{"formula": "tetragonal VIr6Rh", "sg": "P4/mmm, no. 123", "case": "neutral Ir-on-vanadium antisite defect (Ir_V), supercell of 32 atoms", "xc": "r2SCAN", "mean outward shift of the defect site's first shell of neighbours [Å]": 0.023, "largest shift of a host atom [Å]": 0.031}
{"formula": "Ag5PS4Cl2", "sg": "Cm", "case": "neutral Ag vacancy (3-fold site), 36-atom cell", "xc": "r2SCAN", "mean outward shift of the defect site's first shell of neighbours [Å]": -0.129, "largest shift of a host atom [Å]": 0.655}
{"formula": "monoclinic ordered Cs0.5Rb1.5CdSn", "sg": "Pm, no. 6", "case": "neutral vacancy on the Sn sublattice (V_Sn) (8-fold site), supercell of 32 atoms", "xc": "r2SCAN", "mean outward shift of the defect site's first shell of neighbours [Å]": -0.162, "largest shift of a host atom [Å]": 0.247}
{"formula": "GaAl3As4", "sg": "P3m1", "case": "neutral Al-on-As antisite (site 4 of 4), 32-atom cell", "xc": "r2SCAN", "mean outward shift of the defect site's first shell of neighbours [Å]": 0.101, "largest shift of a host atom [Å]": 0.137}
{"formula": "orthorhombic Ga3AsSb2", "sg": "Pmm2, no. 25", "case": "neutral vacancy on the Sb sublattice (V_Sb) (site 2 of 3), supercell of 24 atoms", "xc": "r2SCAN", "mean outward shift of the defect site's first shell of neighbours [Å]": -0.272, "largest shift of a host atom [Å]": 0.638}
{"formula": "tetragonal LiYB4H16", "sg": "P-42m, no. 111", "case": "neutral vacancy on the H sublattice (V_H) (site 1 of 3), supercell of 44 atoms", "xc": "r²SCAN+D3(BJ)", "mean outward shift of the defect site's first shell of neighbours [Å]": 0.014, "largest shift of a host atom [Å]": 1.572}
{"formula": "cubic TiNbMoCo", "sg": "F-43m, no. 216", "case": "neutral vacancy on the Co sublattice (V_Co), supercell of 32 atoms", "xc": "r2SCAN", "remark": "doubtful", "mean outward shift of the defect site's first shell of neighbours [Å]": -0.012, "largest shift of a host atom [Å]": 0.025}
{"formula": "orthorhombic La2FeNiGe4", "sg": "Amm2, no. 38", "case": "neutral Ni-on-Fe antisite defect (Ni_Fe), supercell of 32 atoms", "xc": "r2SCAN", "mean outward shift of the defect site's first shell of neighbours [Å]": -0.055, "largest shift of a host atom [Å]": 0.081}
{"formula": "trigonal Ti3Mn8Al", "sg": "P3m1, no. 156", "case": "neutral vacancy on the Mn sublattice (V_Mn) (site 1 of 4), supercell of 36 atoms", "xc": "r2SCAN", "remark": "doubtful", "mean outward shift of the defect site's first shell of neighbours [Å]": -0.110, "largest shift of a host atom [Å]": 0.116}
{"formula": "Ag3SbTe4", "sg": "C2/m", "case": "neutral Te vacancy (next to 5 Ag and 1 Sb), 24-atom cell", "xc": "r2SCAN", "mean outward shift of the defect site's first shell of neighbours [Å]": 0.127, "largest shift of a host atom [Å]": 0.628}
{"formula": "orthorhombic nickel aluminate", "sg": "Imma, no. 74", "case": "neutral vacancy on the Al sublattice (V_Al) (4-fold site), supercell of 28 atoms", "xc": "r2SCAN", "mean outward shift of the defect site's first shell of neighbours [Å]": 0.195, "largest shift of a host atom [Å]": 0.224}
{"formula": "tetragonal CrNi9Cu2", "sg": "P4/mmm, no. 123", "case": "neutral Cu-on-Ni antisite defect (Cu_Ni) (site 1 of 4), supercell of 48 atoms", "xc": "r2SCAN", "mean outward shift of the defect site's first shell of neighbours [Å]": 0.013, "largest shift of a host atom [Å]": 0.029}
{"formula": "ThNAt", "sg": "P4/nmm", "case": "neutral N vacancy, 24-atom cell", "xc": "r²SCAN+D3(BJ)", "mean outward shift of the defect site's first shell of neighbours [Å]": 0.048, "largest shift of a host atom [Å]": 0.059}
{"formula": "cubic Co3CuN", "sg": "Pm-3m, no. 221", "case": "neutral vacancy on the N sublattice (V_N), supercell of 35 atoms", "xc": "PBEsol", "mean outward shift of the defect site's first shell of neighbours [Å]": -0.113, "largest shift of a host atom [Å]": 0.113}
{"formula": "orthorhombic La2PtPd5", "sg": "Pbam, no. 55", "case": "neutral La-on-Pd antisite defect (La_Pd) (site 3 of 3), supercell of 32 atoms", "xc": "r2SCAN", "mean outward shift of the defect site's first shell of neighbours [Å]": 0.128, "largest shift of a host atom [Å]": 0.649}
{"formula": "monoclinic Cu6Zn6In", "sg": "C2/m, no. 12", "case": "neutral vacancy on the Zn sublattice (V_Zn) (site 1 of 3), supercell of 26 atoms", "xc": "r2SCAN", "mean outward shift of the defect site's first shell of neighbours [Å]": -0.066, "largest shift of a host atom [Å]": 0.937}
{"formula": "tetragonal Pd9Ni2Te", "sg": "P4/mmm, no. 123", "case": "neutral Pd-on-Ni antisite defect (Pd_Ni), supercell of 24 atoms", "xc": "PBEsol", "mean outward shift of the defect site's first shell of neighbours [Å]": 0.030, "largest shift of a host atom [Å]": 0.050}
{"formula": "rhombohedral ordered TiPtGe0.25Si0.75", "sg": "R3m, no. 160", "case": "neutral vacancy on the Si sublattice (V_Si) (site 1 of 3), supercell of 36 atoms", "xc": "r2SCAN", "mean outward shift of the defect site's first shell of neighbours [Å]": 0.080, "largest shift of a host atom [Å]": 0.086}
{"formula": "tetragonal FeNi14Si", "sg": "P4/mmm, no. 123", "case": "neutral vacancy on the Ni sublattice (V_Ni) (site 4 of 5), supercell of 32 atoms", "xc": "r2SCAN", "mean outward shift of the defect site's first shell of neighbours [Å]": -0.036, "largest shift of a host atom [Å]": 0.061}
{"formula": "tetragonal MgTiPt6", "sg": "P4/mmm, no. 123", "case": "neutral vacancy on the Mg sublattice (V_Mg), supercell of 32 atoms", "xc": "r2SCAN", "mean outward shift of the defect site's first shell of neighbours [Å]": -0.035, "largest shift of a host atom [Å]": 0.036}
{"formula": "tetragonal Ti2WSi2", "sg": "P4/mbm, no. 127", "case": "neutral vacancy on the Ti sublattice (V_Ti), supercell of 30 atoms", "xc": "r2SCAN", "mean outward shift of the defect site's first shell of neighbours [Å]": -0.157, "largest shift of a host atom [Å]": 0.261}
{"formula": "tetragonal Sr2Cu6As5", "sg": "I4/mmm, no. 139", "case": "neutral vacancy on the Cu sublattice (V_Cu) (4-fold site), supercell of 26 atoms", "xc": "r2SCAN", "mean outward shift of the defect site's first shell of neighbours [Å]": -0.051, "largest shift of a host atom [Å]": 0.078}
{"formula": "hexagonal HfCuZn", "sg": "P-6m2, no. 187", "case": "neutral Cu-on-Hf antisite defect (Cu_Hf), supercell of 36 atoms", "xc": "r2SCAN", "mean outward shift of the defect site's first shell of neighbours [Å]": -0.043, "largest shift of a host atom [Å]": 0.131}
{"formula": "cubic TiW3", "sg": "Fm-3m, no. 225", "case": "neutral vacancy on the Ti sublattice (V_Ti), supercell of 32 atoms", "xc": "r2SCAN", "mean outward shift of the defect site's first shell of neighbours [Å]": -0.074, "largest shift of a host atom [Å]": 0.074}